DFT results

HSE06 hybrid DFT gives technetium substituting for aluminum (TcAl) in alpha-Al2O3 (charge 0, spin 1, about C1 symmetry, nucleus: O with 3 Al at 1.82 to 1.96 Å and 1 Tc at 2.04 Å, 2.04 Å from the atom with the most spin) a ¹⁷O HFC principal value Aii (lowest in magnitude) of 1.42 MHz, a principal component of A(¹⁷O) with the second-largest magnitude of 2.11 MHz, a ¹⁷O HFC principal value Aii (greatest in magnitude) of -8.35 MHz and a core spin-polarisation contribution to A_iso(¹⁷O) of 1.56 MHz.
HSE06 hybrid DFT gives Au on Ga's site in β-Ga2O3 (C2/m) (charge -1, spin 1/2, on the Ga site with 6 O at a mean 2.00 Å, about C1 symmetry, nucleus: O with 3 Ga at 1.85 to 2.05 Å and 1 Au at 2.25 Å, 2.25 Å from the atom with the most spin) a ¹⁷O HFC principal value Aii (lowest in magnitude) of -46.9 MHz, a principal component of A(¹⁷O) with the second-largest magnitude of -46.9 MHz, a ¹⁷O HFC principal value Aii (greatest in magnitude) of -93.1 MHz and a core spin-polarisation contribution to A_iso(¹⁷O) of 12.3 MHz.